Simulation summary

| formula | space group | case | theory | remark | result |
|---|---|---|---|---|---|
| Co/Si-terminated CoSi(100) with one Si atom in the outermost plane replaced by Pd | - | - | r2SCAN+rVV10 on rescaled rev-vdW-DF2 geometries | the same calculation in rev-vdW-DF2 missed its lab check on pure metals; the slab may have a lower magnetic state; the clean slab may be magnetic | Pd_Si defect formation energy with chemical potentials from solid Pd and solid Si 1.69 eV |
| clean iridium (111) surface | - | ordered monolayer of the alcohol C12H26O (R-OH → RO* + ½ H2, R = dodecyl) | optB88-vdW on rev-vdW-DF2 geometries | not checked against measurements; a thicker slab probably binds a little more strongly; a small difference, which magnifies errors | incremental reaction energy per added molecule (3.93 → 4.49 nm⁻², negative if exothermic) -1.1 eV; incremental reaction energy per added molecule (4.49 → 5.24 nm⁻², negative if exothermic) -0.8 eV |
| interface-adjacent H interstitial in the Al2SiO5/GaN(0001) heterostructure | - | 2.3 Å into the amorphous Al2SiO5 from interface 2, the N face, (000-1), of GaN against Al2SiO5, bonded to 2 O at charge +1, bonded to 1 Al at charge -1, Fermi level at the VBM of GaN, against H2 molecules | DFT-HSE06 | one site in one model; the H stays a proton, with its electrons on the stack's own atoms; not checked against measurements | ΔEf, charge state 0 2.04 eV |
| indium zinc oxide (amorphous, 5 In per 1 Zn) | - | O atom (bonded to 3 In and 1 Zn; 3.70 Å from the defect) at an O vacancy (charge +2; the missing O was bonded to 2 In and 2 Zn; nearest metals Zn at 2.3 Å, In at 2.4 Å, In at 2.4 Å, Zn at 2.7 Å and In at 3.8 Å) | DFT-r2SCAN | not checked against measurements; a learned potential made the glass; without the cell's charged background, about 0.2 eV higher per unit of positive charge; with the core hole its sign may differ | initial-state ΔBE(O 1s) vs. the O mean in the defect-free film 0.15 eV; initial-state chemical shift of the O 1s XPS binding energy from the same atom's defect-free value -0.17 eV |
| added Ni atom in a-SiBCN (8% H) | - | mean over cells' lowest sites | r2SCAN+rVV10 on r2SCAN geometries | not checked against measurements; the glass is a bond-switching model; the guest binds to a flaw of the glass in some cells; charge or spin leaves the guest in some cells; an electronic state is unsure | (1+/2+) thermodynamic transition level above the valence band edge 0.85 eV |
| the reaction Si3H8* → SiH3SiH2* + SiH3* on Ru/Si-terminated CsCl-type RuSi(110) precovered with 3.1 PF3 per nm² | - | 0.97 nm² cell | r2SCAN+rVV10//rev-vdW-DF2 | the same calculation in rev-vdW-DF2 missed its lab check on clean surfaces' barriers; an adsorbate has partly split; the saddle has no imaginary mode on a rigid slab; the barrier may be too low, as DFT didn't follow the whole path | reverse Ea relative to isolated adsorbed products 2.14 eV |
| the reaction CH3CH(CH3)OH* → CH3C(CH3)OH* + H* on Ru(0001) precovered with 1.3 dmbd per nm² | - | 1.59 nm² cell, dmbd: 2,3-dimethylbutadiene | harmonic transition-state theory on RPBE//rev-vdW-DF2 | any barrier to entering the layer is left out; may be too fast, as any rise to the separated fragments isn't counted | log10(reaction probability per collision from the gas) at 300 °C, site blocking by the layer ignored -14.8 |
| C1 V1 | Fm-3m, cubic | oxygen diffusing interstitially, at rest O takes a site of C and pushes that atom out, under 1 bar each of H2O and H2, as if the solution stayed dilute and no compound formed | r2SCAN+rVV10 + harmonic transition-state theory on rescaled r2SCAN geometries and vibrations | not checked against measurements; run without spin, though r2SCAN would give the crystal moments; a lower path may have been missed | log10 permeability in atoms/(m·s) at 100 °C -65.9; log10 permeability in atoms/(m·s) at 400 °C -27.4; log10 permeability in atoms/(m·s) at 800 °C -9.4 |